Calculated properties

Compound; Space group; Method; Remark; Result
Hf2IrV3; R-3m, #166; r2SCAN meta-GGA; -; "closest V–V contact distance 2.57 Å; minimum V–Ir interatomic distance 2.59 Å; minimum Hf–Ir interatomic distance 3.01 Å"
Ag2NbRbSe4; Ama2, #40; r2SCAN+rVV10; -; "average partial charge on rubidium by Bader partitioning 0.86 e; average partial charge on silver by Bader partitioning 0.23 e; average partial charge on niobium by Bader partitioning 1.63 e; average partial charge on selenium by Bader partitioning -0.74 e"
TeTi2; Pnnm, #58; r2SCAN meta-GGA; -; "3d-projected local density of states at the Fermi level per eV per titanium atom 0.87; 5s-projected local density of states at the Fermi level per eV per tellurium atom 0.007; 5p-projected local density of states at the Fermi level per eV per tellurium atom 0.066"
Br6CsMnTm; P312, #149; HSE06 hybrid DFT; 4f levels left out; calculated direct band gap 4.95 eV
Ag4LaSn; F-43m, #216; r2SCAN meta-GGA; -; "5d-projected local density of states at the Fermi level per eV per lanthanum atom 0.96; 4f-projected local density of states at the Fermi level per eV per lanthanum atom 0.14; 4d-projected local density of states at the Fermi level per eV per silver atom 0.045; 5s-projected local density of states at the Fermi level per eV per tin atom 0.13; 5p-projected local density of states at the Fermi level per eV per tin atom 0.35"
Al3FeSi2Ti3; P-62m, #189; r2SCAN meta-GGA; -; "3d-projected local density of states at the Fermi level per eV per titanium atom 1.28; 3d-projected local density of states at the Fermi level per eV per iron atom 0.52; 3p-projected local density of states at the Fermi level per eV per aluminum atom 0.13; 3p-projected local density of states at the Fermi level per eV per silicon atom 0.061"
filled skutterudite EuP12Ru4; -; r2SCAN+U; -; average europium spin moment with its induced spin polarisation included 6.92 Bohr magnetons
fergusonite LuNbO4; C2/c; r2SCAN shifted to the HSE06 gap; -; "direct absorption onset at α = 1 μm⁻¹ 5.41 eV; calculated E_onset − E_g 0.18 eV; direct absorption onset at α = 10 μm⁻¹ 5.64 eV; 589 nm absorption coefficient due to k-conserving transitions 0.00 per μm; maximum theoretical PV efficiency for a 0.5-micrometer-thick absorber (direct absorption only) 0.0 %"